Calculations on GaAl5P3As3 in No. 156 (+2% (0001) biaxial strain) with PBEsol yield a direction-averaged hole mass m_h (harmonic mean) of 0.265 m₀, a strain energy per atom of 8.942 meV per atom and a half-trace of the in-plane stress tensor (compression negative) of 3.229 GPa.
Calculations on CdZn2S2Te in Imm2 (on the lattice of MgZn2S2Te) with PBEsol+D3 yield a direction-averaged hole mass m_h (harmonic mean) of 0.511 m₀.
Calculations on MgZnTi2O6 in R3 with PBE (remark: doubtful) yield a direction-averaged hole mass m_h (harmonic mean) of 1.968 m₀.
With PBE+D3(BJ), we obtain for W3MoS8 in No. 44 a direction-averaged hole mass m_h (harmonic mean) of 0.660 m₀.
With rSCAN, we obtain for W3MoSe8 in No. 187 (cell parameters taken from W3MoS8) a direction-averaged hole mass m_h (harmonic mean) of 0.827 m₀.
With PBE, we obtain for CaZnO2 in No. 166 a direction-averaged hole mass m_h (harmonic mean) of 0.830 m₀.
With r²SCAN, we obtain for tetragonal rutile tin dioxide a direction-averaged hole mass m_h (harmonic mean) of 1.414 m₀.
Calculations on Mo2W2Se5Te3 in No. 156 with rev-vdW-DF2 yield a direction-averaged hole mass m_h (harmonic mean) of 1.354 m₀.